First-principles data

1. InAl<sub>3</sub>BSb<sub>5</sub> (R3m, #160): HSE06 density of states within about 0.2 eV of the Fermi energy 0.026 states/eV per atom